DFT results

| Formula | System | Theory | Remark | Solution energy (taking up bixbyite Lu2O3 and giving off monoclinic HfO2) [eV per Lu] | Magnitude of the doping-induced change in the vacuum-level step [eV] |
|---|---|---|---|---|---|
| a free-standing (101) film of 6 cation layers cut from tetragonal (P42/nmc) HfO2 | indexed on a 3.6 × 3.6 × 5.2 Å cell, bare, doped with 2 Lu for Hf and 1 O vacancy per 45 Å² cell, dopants in the middle layers | PBEsol on r2SCAN+rVV10 geometries | not checked against measurements; includes the doped film's leaving its phase | -0.425 | 0.21 |